First-principles data

Q: What does DFT (r2SCAN) give for Ba$_2$PdO$_4$ (#139)?
A: The NN Pd–O separation is 2.03 Å and the NN Ba–O separation is 2.67 Å.

Q: What does DFT (r2SCAN) give for AgBi$_2$RhO$_6$ (#146)?
A: The electric field gradient (EFG) V$_{zz}$ at silver nuclei is 4.92 ×10²¹ V/m², the EFG asymmetry (Ag) is 0.00, the electric field gradient (EFG) V$_{zz}$ at rhodium nuclei is 0.43 ×10²¹ V/m² and the EFG asymmetry (Rh) is 0.00.

Task: estimate the r2SCAN+rVV10 result for BaYAuSe3 (P21/m).
Answer: ⟨q$_{Bader}$⟩(Ba) 1.45 e, ⟨q$_{Bader}$⟩(Y) 1.96 e, ⟨q$_{Bader}$⟩(Au) -0.15 e and ⟨q$_{Bader}$⟩(Se) -1.09 e

Task: estimate the DFT (r2SCAN) result for Sr$_3$Ag$_3$Zn$_8$ (#71).
Answer: volume 20.5 Å3/atom

Task: estimate the DFT (r2SCAN) result for ScTi4Co5 (P4/mmm).
Answer: shear modulus μ 85.9 GPa, Young's modulus (Y) 215 GPa, Poisson's ratio 0.25, volumetric mass density 6.40 g cm⁻³, K 146 GPa and A$_U$ 0.00

Q: What does DFT (r2SCAN) give for CmRhIr (#74)?
A: The unscreened plasma energy of the conduction electrons is 3.28 eV, the lowest bare plasma energy over all polarisations is 3.21 eV, the Q$_{LSP}$ (−ε′/ε″) at 633 nm is 0.34, the solar absorptance at zero transmittance is 35 %, the daylight transmittance of a 10 nm film is 16 % and the mean imaginary part of the interband dielectric function from 800 to 2500 nm is 62.

Q: What does DFT (r2SCAN) give for PbTaSe$_2$ (#187)?
A: The electric field gradient (EFG) V$_{zz}$ at lead nuclei is 42.6 ×10²¹ V/m², the EFG asymmetry (Pb) is 0.00, the electric field gradient (EFG) V$_{zz}$ at tantalum nuclei is -12.1 ×10²¹ V/m², the EFG asymmetry (Ta) is 0.00, the magnitude of C$_Q$(Ta) is 927 MHz and the frequency of the uppermost Ta NQR line is 199 MHz.

Task: estimate the DFT (r2SCAN) result for Ba$_4$Mg$_3$Zn$_2$ (#12).
Answer: DOS at the Fermi level 0.65 per eV per atom

Q: What does DFT (r2SCAN) give for La$_2$Ag$_2$O$_2$TeSe (#99)?
A: The electric field gradient (EFG) V$_{zz}$ at silver nuclei is -1.71 ×10²¹ V/m², the EFG asymmetry (Ag) is 0.41, the electric field gradient (EFG) V$_{zz}$ at oxygen nuclei is -0.35 ×10²¹ V/m², the EFG asymmetry (O) is 0.11, the magnitude of C$_Q$(O) is 0.216 MHz and the frequency of the uppermost O NQR line is 0.065 MHz.

Q: What does r2SCAN+rVV10 give for C$_{10}$H$_{18}$CuN$_2$O$_8$ (#14)?
A: The average electron effective mass is 12.00 mₑ.

Experiment gives Tl3PbBr5 (orthorhombic, P212121) a density of 6.8 g/cm³.
Q: What does r2SCAN+rVV10 give for tetragonal trithallium lead pentabromide?
A: The ΔE$_{hull}$ is 7 meV atom⁻¹, the cohesive energy (E$_{coh}$) is 2.95 eV per atom, the volumetric mass density is 7.00 g cm⁻³ and the SOC-corrected formation energy is -0.905 eV per atom.

Task: estimate the r2SCAN+rVV10 result for AgGeTe$_4$ (#11).
Answer: enthalpy of formation 0.04 eV per atom

Q: What does DFT (r2SCAN) give for Mg$_2$Bi (#139)?
A: The elastic stiffness constant C$_{11}$ is 68.5 GPa, the elastic stiffness constant C$_{12}$ is 19.8 GPa, the elastic stiffness constant C$_{13}$ is 36.5 GPa, the elastic stiffness constant C$_{33}$ is 72.5 GPa, the elastic stiffness constant C$_{44}$ is 8.1 GPa and the elastic stiffness constant C$_{66}$ is 26.7 GPa.

Q: What does DFT (r2SCAN) give for the Mössbauer hyperfine parameters of 99Ru in La$_6$RuIr$_2$Au (#146)?
A: The Ru isomer shift δ (vs. Ru metal) is 0.30 mm/s, the ruthenium nuclear quadrupole coupling e²Qq is -0.25 mm/s, the electric field gradient (EFG) V$_{zz}$ at ruthenium nuclei is -3.24 ×10²¹ V/m² and the EFG asymmetry (Ru) is 0.00.

Task: estimate the DFT (r2SCAN) result for Y$_4$RhSn$_8$ (#25).
Answer: number of electrons in occupied 4d states per Y atom 2.2, barycentre of the filled part of the Y 4d band referenced to the Fermi energy -2.11 eV, number of electrons in occupied 4d states per Rh atom 8.5, barycentre of the filled part of the Rh 4d band referenced to the Fermi energy -2.67 eV, number of electrons in occupied 5s states per Sn atom 1.4 and barycentre of the filled part of the Sn 5s band referenced to the Fermi energy -7.37 eV

Task: estimate the DFT (r2SCAN) result for Ni$_2$Al$_5$ (#15).
Answer: hyperbolic bandwidth 0.00 eV and mean imaginary part of the interband dielectric function from 800 to 2500 nm 43

Q: What does r2SCAN+rVV10 give for BaZnSn$_2$Se$_6$ (#15)?
A: The number of electrons in occupied 5p states per Ba atom is 6.0, the barium 5p band centre (filled states only, valence band top at zero) is -12.66 eV, the number of electrons in occupied 3d states per Zn atom is 10, the zinc 3d band centre (filled states only, valence band top at zero) is -6.43 eV, the number of electrons in occupied 5s states per Sn atom is 1.3 and the tin 5s band centre (filled states only, valence band top at zero) is -8.04 eV.

Task: estimate the hybrid DFT (HSE06) result for Ca3Ac2Sb3O14 (C2/m).
Answer: maximum absolute local magnetic moment on O (atomic-sphere integration) 0.33 μ_B

Q: What does DFT (r2SCAN) give for SrMn$_4$S$_8$ (#166) (remark: metallic, and in good metals electrons carry most of the heat)?
A: The ratio of bulk modulus to shear modulus is 2.12, the longitudinal sound velocity v$_L$ is 4.45 km/s, the shear sound velocity is 2.40 km/s, the v$_m$ is 2.68 km/s, the Debye temperature (Θ$_D$) is 281 K and the minimum lattice contribution to the thermal conductivity is 0.64 W m⁻¹ K⁻¹.

Q: What does DFT (r2SCAN) give for EuIn (#123)?
A: The shear modulus μ is 20.6 GPa, the Young's modulus (Y) is 52.2 GPa, the Poisson's ratio is 0.27, the volumetric mass density is 7.25 g cm⁻³, the K is 37.3 GPa and the A$_U$ is 3.0.

Task: estimate the DFT (r2SCAN) result for MgMn$_2$RuC (#123).
Answer: ⟨q$_{Bader}$⟩(Mg) 1.56 e, ⟨q$_{Bader}$⟩(Mn) 0.37 e, ⟨q$_{Bader}$⟩(Ru) -0.80 e and ⟨q$_{Bader}$⟩(C) -1.50 e

Task: estimate the DFT (r2SCAN) result for NiRuRh$_2$ (#47).
Answer: number of electrons in occupied 3d states per Ni atom 8.8, barycentre of the filled part of the Ni 3d band referenced to the Fermi energy -1.94 eV, number of electrons in occupied 4d states per Ru atom 7.1, barycentre of the filled part of the Ru 4d band referenced to the Fermi energy -3.24 eV, number of electrons in occupied 4d states per Rh atom 8.2 and barycentre of the filled part of the Rh 4d band referenced to the Fermi energy -3.26 eV

Q: What does DFT (r2SCAN) give for ScPt3Zn2 (P4/mmm)?
A: The lightness (L*) is 82, the colour parameter a* is 0.00, the b* is 8 and the chroma (C*$_{ab}$) is 8.

Q: What does DFT (r2SCAN) give for Mg$_6$PdCd$_2$ (#189)?
A: The reflectance at a wavelength of 450 nm is 82 %, the reflectance at a wavelength of 550 nm is 80 %, the reflectance at a wavelength of 633 nm is 79 % and the reflectance at a wavelength of 650 nm is 79 %.